Calculated properties

| Formula | Space group | System | Method | Remark | Result | experiment |
|---|---|---|---|---|---|---|
| Cs₂NiP₂S₆ | P2₁/c, monoclinic | rubidium substitutional on cesium (RbCs), 1 out of 8 | HSE06 | - | calculated largest gap near E_F 3.005 eV; calculated HOMO-LUMO energy gap ΔE_HL 3.005 eV; net spin magnetisation per cell 8 Bohr magnetons; maximum local spin moment 1.585 Bohr magnetons | - |
| Al8PAs5Sb2 | Cm | Zn substituting for Al (site 3 of 8), 1 in 24 | PBEsol | - | calculated largest gap near E_F 0.629 eV; calculated HOMO-LUMO energy gap ΔE_HL 0.000 eV | - |
| ZnIr₂Se₄ | I4₁/amd, tetragonal | sulfur substitutional on selenium (SSe), 1 out of 16 | LDA | - | calculated largest gap near E_F 0.490 eV; calculated HOMO-LUMO energy gap ΔE_HL 0.490 eV | - |
| AcPtI | - | neutral Ac vacancy in a sheet, 24-atom cell | HSE06 | - | calculated largest gap near E_F 1.092 eV; calculated HOMO-LUMO energy gap ΔE_HL 0.000 eV | - |
| thortveitite-type In2Ge2O7 | C2/m | Bi substituting for Ge, 1 in 6 | r2SCAN+D3(BJ)-ATM | doubtful | calculated largest gap near E_F 0.968 eV | undoped In2Ge2O7 (C2/m): band gap 4.43 eV |
| SrLaFeSnO₆ | Pc, monoclinic | antimony substitutional on tin (SbSn), 1 out of 4 | HSE06 | not the ground state; doubtful | calculated largest gap near E_F 1.431 eV | - |
| Ga₃AlAs₃Sb | R3m, rhombohedral | - | HSE06 | - | calculated largest gap near E_F 0.412 eV; calculated HOMO-LUMO energy gap ΔE_HL 0.412 eV | - |
| thortveitite-type YPS | - | zinc substitutional on silicon (ZnSi), 1 out of 6 | HSE06 | - | calculated largest gap near E_F 3.890 eV; calculated HOMO-LUMO energy gap ΔE_HL 1.628 eV; net spin magnetisation per cell 2 Bohr magnetons; maximum local spin moment 0.823 Bohr magnetons | - |